Calculated properties

When a neutral Li interstitial in K4CdCl6 (space group R-3c) (44-atom cell) is calculated with r²SCAN+rVV10 (remark: doubtful: the moment doesn't fit the electron count, so bands are partly filled on this k-mesh), the calculated largest gap near EF is 4.238 eV and the calculated gap between the highest occupied and lowest unoccupied levels is 0.000 eV.
We ran GW (G0W0 from r²SCAN) on a Cd_Na center in GaBaNaF6 (space group P312) (1/6 substitution) and found that its calculated largest gap near EF is 5.516 eV and its calculated gap between the highest occupied and lowest unoccupied levels is 3.015 eV.
We ran rVV10 on a neutral V_S center (site 3 of 5) in TiHf4S10 (space group P-3m1) (45 atoms per supercell) (remark: doubtful) and found that its calculated largest gap near EF is 0.359 eV.
We ran DFT-HSE06 on a neutral V_S center (site 1 of 5) in Zn5MgS5Se (space group P3m1) (36 atoms per supercell) and found that its calculated largest gap near EF is 2.675 eV and its calculated gap between the highest occupied and lowest unoccupied levels is 2.675 eV.